Sn₂La₅O₁₂ (space group C2/m) / r²SCAN / density: 6.19 g/cm³ / energy above competing phases: 63 meV/atom / cohesive energy: 6.19 eV/atom / states at Fermi level: 0.51 per eV per atom
α-LiSiON / r²SCAN / density: 2.76 g/cm³ / energy above competing phases: -15 meV/atom / cohesive energy: 5.51 eV/atom